Computed values

In experiments on TiCu (amorphous), the density is 6.25 g/cm³. According to r2SCAN meta-GGA, TiCu (space group Pmma) has a calculated density of 6.516 g/cm3, a mean NN distance of 2.608 Å, a lattice parameter along the a axis of 4.327 Å, a b lattice parameter of 2.840 Å, a lattice parameter c of 4.621 Å and a Cu-site bond length averaged over the 12 nearest neighbours of 2.711 Å.
Experiment gives CuSe (klockmannite, P63/mmc) a density of 6.122 g/cm³ (298 K, X-ray density). According to r2SCAN+D3(BJ), CuSe (space group Pmmn) has a calculated density of 6.590 g/cm3, a mean NN distance of 2.394 Å, a lattice parameter along the a axis of 2.859 Å, a b lattice parameter of 3.907 Å, a lattice parameter c of 6.431 Å and a Se-site bond length averaged over the 4 nearest neighbours of 2.507 Å.